Simulation summary

DFT-HSE06 run on a Ga vacancy near the interface of Al2O3 on GaN(0001), 6.1 Å into the GaN from interface 1, the Ga face, (0001), of GaN against Al2O3, at a site bonded to 4 N (remark: one site in one model; the defect moves or rebonds away from this site; not converged with the cell's size; this method missed its lab check; includes rebonding) finished: configuration coordinate displacement ΔQ for the +2/0 transition = 12.1 amu^½ Å
DFT-HSE06 run on wurtzite AlN, Ru_Al, net spin 0 μB at charge +1 and 1 μB at charge 0 finished: configuration coordinate displacement ΔQ for the +1/0 transition = 1.30 amu^½ Å, max. atomic displacement, +1/0 = 0.16 Å
DFT-HSE06 run on diamond-cubic Ge (Fd-3m), Ni on Ge's site, net spin 1 μB at charge -1 and 2 μB at charge -2 (remark: the spin is unsure) finished: configuration coordinate displacement ΔQ for the -1/-2 transition = 2.23 amu^½ Å, max. atomic displacement, -1/-2 = 0.08 Å
DFT-HSE06 run on alpha-GaN, V_Ga–H_i center, net spin 1 μB at charge +1 and 2 μB at charge 0 (remark: the spin is unsure; may be a broken-symmetry spin state) finished: configuration coordinate displacement ΔQ for the +1/0 transition = 1.94 amu^½ Å, max. atomic displacement, +1/0 = 0.21 Å